Simulation summary

compound  space group  method  result
FeRh4Zn3  Pmmm  DFT (r2SCAN)  Fe 3d partial density of states at the Fermi level per eV per Fe atom 0.28; Rh 4d partial density of states at the Fermi level per eV per Rh atom 0.51; Zn 3d partial density of states at the Fermi level per eV per Zn atom 0.019
BaMgPdAu  R3m, No. 160  DFT (r2SCAN)  Ba 5d partial density of states at the Fermi level per eV per Ba atom 0.40; Pd 4d partial density of states at the Fermi level per eV per Pd atom 0.093; Au 5d partial density of states at the Fermi level per eV per Au atom 0.036
YMn9Fe3  C2/m  DFT (r2SCAN)  Y 4d partial density of states at the Fermi level per eV per Y atom 0.77; Mn 3d partial density of states at the Fermi level per eV per Mn atom 0.44; Fe 3d partial density of states at the Fermi level per eV per Fe atom 0.60
La4AuGa12  Im-3m, No. 229  DFT (r2SCAN)  La 5d partial density of states at the Fermi level per eV per La atom 0.38; La 4f partial density of states at the Fermi level per eV per La atom 0.11; Au 5d partial density of states at the Fermi level per eV per Au atom 0.066; Ga 4s partial density of states at the Fermi level per eV per Ga atom 0.063; Ga 4p partial density of states at the Fermi level per eV per Ga atom 0.22
PrIr2B2  Fddd, No. 70  DFT (r2SCAN)  Pr 5d partial density of states at the Fermi level per eV per Pr atom 0.85; Ir 5d partial density of states at the Fermi level per eV per Ir atom 0.30; B 2p partial density of states at the Fermi level per eV per B atom 0.17
MgPdCu2  P4/mmm, No. 123  DFT (r2SCAN)  Pd 4d partial density of states at the Fermi level per eV per Pd atom 0.088; Cu 3d partial density of states at the Fermi level per eV per Cu atom 0.054
CaFeNiGe2  I-4m2, No. 119  DFT (r2SCAN)  Ca 3d partial density of states at the Fermi level per eV per Ca atom 0.24; Fe 3d partial density of states at the Fermi level per eV per Fe atom 0.94; Ni 3d partial density of states at the Fermi level per eV per Ni atom 0.46; Ge 4s partial density of states at the Fermi level per eV per Ge atom 0.019; Ge 4p partial density of states at the Fermi level per eV per Ge atom 0.24
Ag4Cl3F2  C2/c, No. 15  DFT (r2SCAN)  Ag 4d partial density of states at the Fermi level per eV per Ag atom 0.29; Cl 3p partial density of states at the Fermi level per eV per Cl atom 0.24; F 2p partial density of states at the Fermi level per eV per F atom 0.17
Pu2N2Te  I4/mmm, No. 139  DFT (r2SCAN)  Pu 6d partial density of states at the Fermi level per eV per Pu atom 0.037; Pu 5f partial density of states at the Fermi level per eV per Pu atom 0.80; N 2p partial density of states at the Fermi level per eV per N atom 0.039; Te 5s partial density of states at the Fermi level per eV per Te atom 0.003; Te 5p partial density of states at the Fermi level per eV per Te atom 0.042
Zr2V2FeCo  Amm2  DFT (r2SCAN)  Zr 4d partial density of states at the Fermi level per eV per Zr atom 0.61; V 3d partial density of states at the Fermi level per eV per V atom 0.97; Fe 3d partial density of states at the Fermi level per eV per Fe atom 0.55; Co 3d partial density of states at the Fermi level per eV per Co atom 0.80
Nb2FeAl3  P63/mmc  DFT (r2SCAN)  Nb 4d partial density of states at the Fermi level per eV per Nb atom 0.51; Fe 3d partial density of states at the Fermi level per eV per Fe atom 0.55; Al 3p partial density of states at the Fermi level per eV per Al atom 0.10
Ca2CrReO6  P21/c, No. 14  r²SCAN+U  Ca 3d partial density of states at the Fermi level per eV per Ca atom 0.015; Cr 3d partial density of states at the Fermi level per eV per Cr atom 0.030; Re 5d partial density of states at the Fermi level per eV per Re atom 0.74; O 2p partial density of states at the Fermi level per eV per O atom 0.081